r²SCAN gives ScRuRhIn (F-43m) an imaginary part of the dielectric constant due to interband transitions at 0.5 eV of 34, an imaginary part of the dielectric constant due to interband transitions at 0.75 eV of 19, an imaginary part of the dielectric constant due to interband transitions at 1 eV of 18, an imaginary part of the dielectric constant due to interband transitions at 1.25 eV of 18, an imaginary part of the dielectric constant due to interband transitions at 1.5 eV of 23 and an imaginary part of the dielectric constant due to interband transitions at 2 eV of 14. r²SCAN+rVV10 gives tetragonal FeInO (P4/mmm) an imaginary part of the dielectric constant due to interband transitions at 3 eV of 6.4 and an imaginary part of the dielectric constant due to interband transitions at 5 eV of 3.3. r²SCAN gives tetragonal Ba$_3$CaMg$_4$ (P4/mmm) an imaginary part of the dielectric constant due to interband transitions at 3 eV of 6.4 and an imaginary part of the dielectric constant due to interband transitions at 5 eV of 2.1. r²SCAN predicts that tetragonal AuRhZn$_2$ (P4/mmm) has an imaginary part of the dielectric constant due to interband transitions at 0.5 eV of 35, an imaginary part of the dielectric constant due to interband transitions at 0.75 eV of 55, an imaginary part of the dielectric constant due to interband transitions at 1 eV of 34, an imaginary part of the dielectric constant due to interband transitions at 1.25 eV of 28, an imaginary part of the dielectric constant due to interband transitions at 1.5 eV of 25 and an imaginary part of the dielectric constant due to interband transitions at 2 eV of 15. r²SCAN predicts that ZrRhPdPt (Pmmm) has an imaginary part of the dielectric constant due to interband transitions at 3 eV of 32 and an imaginary part of the dielectric constant due to interband transitions at 5 eV of 9.1. r²SCAN predicts that rhombohedral NaO$_8$Rh$_3$Tl$_2$ (R3m) has an imaginary part of the dielectric constant due to interband transitions at 0.5 eV of 19, an imaginary part of the dielectric constant due to interband transitions at 0.75 eV of 19, an imaginary part of the dielectric constant due to interband transitions at 1 eV of 12, an imaginary part of the dielectric constant due to interband transitions at 1.25 eV of 4.9, an imaginary part of the dielectric constant due to interband transitions at 1.5 eV of 4.3 and an imaginary part of the dielectric constant due to interband transitions at 2 eV of 2.2. r²SCAN predicts that Heusler DyAu₂In has an imaginary part of the dielectric constant due to interband transitions at 0.5 eV of 19, an imaginary part of the dielectric constant due to interband transitions at 0.75 eV of 50, an imaginary part of the dielectric constant due to interband transitions at 1 eV of 46, an imaginary part of the dielectric constant due to interband transitions at 1.25 eV of 38, an imaginary part of the dielectric constant due to interband transitions at 1.5 eV of 33 and an imaginary part of the dielectric constant due to interband transitions at 2 eV of 10. r²SCAN predicts that tetragonal GaGeLaNi$_2$ (P4/nmm) has an imaginary part of the dielectric constant due to interband transitions at 0.5 eV of 80, an imaginary part of the dielectric constant due to interband transitions at 0.75 eV of 33, an imaginary part of the dielectric constant due to interband transitions at 1 eV of 20, an imaginary part of the dielectric constant due to interband transitions at 1.25 eV of 16, an imaginary part of the dielectric constant due to interband transitions at 1.5 eV of 16 and an imaginary part of the dielectric constant due to interband transitions at 2 eV of 14. r²SCAN predicts that BaLaMg2 (P4/mmm) has an imaginary part of the dielectric constant due to interband transitions at 3 eV of 8.4 and an imaginary part of the dielectric constant due to interband transitions at 5 eV of 3.6. r²SCAN gives orthorhombic Ge$_2$LaLi (Pnma) an imaginary part of the dielectric constant due to interband transitions at 3 eV of 19 and an imaginary part of the dielectric constant due to interband transitions at 5 eV of 7.9. r²SCAN predicts that orthorhombic Hf$_2$SbSc (Cmcm) has an imaginary part of the dielectric constant due to interband transitions at 3 eV of 14 and an imaginary part of the dielectric constant due to interband transitions at 5 eV of 11. r²SCAN predicts that La2Pt6SnB (R-3m) has an imaginary part of the dielectric constant due to interband transitions at 3 eV of 10 and an imaginary part of the dielectric constant due to interband transitions at 5 eV of 8.2. r²SCAN gives orthorhombic Ca$_8$Si$_{11}$ (Imm2) an imaginary part of the dielectric constant due to interband transitions at 3 eV of 13 and an imaginary part of the dielectric constant due to interband transitions at 5 eV of 8.1. r²SCAN gives HfRuSb (F-43m) an imaginary part of the dielectric constant due to interband transitions at 0.5 eV of 11, an imaginary part of the dielectric constant due to interband transitions at 0.75 eV of 1.8, an imaginary part of the dielectric constant due to interband transitions at 1 eV of 1.1, an imaginary part of the dielectric constant due to interband transitions at 1.25 eV of 1.5, an imaginary part of the dielectric constant due to interband transitions at 1.5 eV of 5.1 and an imaginary part of the dielectric constant due to interband transitions at 2 eV of 9.7. r²SCAN gives orthorhombic AgAu$_6$Mg$_5$ (Immm) an imaginary part of the dielectric constant due to interband transitions at 0.5 eV of 74, an imaginary part of the dielectric constant due to interband transitions at 0.75 eV of 29, an imaginary part of the dielectric constant due to interband transitions at 1 eV of 24, an imaginary part of the dielectric constant due to interband transitions at 1.25 eV of 24, an imaginary part of the dielectric constant due to interband transitions at 1.5 eV of 25 and an imaginary part of the dielectric constant due to interband transitions at 2 eV of 13. r²SCAN predicts that orthorhombic Au$_5$Ca$_6$Pt (Cmmm) has an imaginary part of the dielectric constant due to interband transitions at 3 eV of 6.2 and an imaginary part of the dielectric constant due to interband transitions at 5 eV of 5.2.